{"formula": "triclinic BrCl4Hf2I3", "sg": "P1, No. 1", "xc": "DFT-LDA", "remark": "doubtful: it includes the strain energy of another functional's geometry", "excess enthalpy over a mechanical mixture of P2/c HfCl2Br2 and P2/c HfCl2I2 [meV per atom]": 1.330}
{"formula": "triclinic Br3Cl4Hf2I", "sg": "P1, No. 1", "xc": "GAM", "remark": "doubtful: it includes the strain energy of another functional's geometry", "excess enthalpy over a mechanical mixture of P2/c HfCl2Br2 and P2/c HfCl2I2 [meV per atom]": 0.664}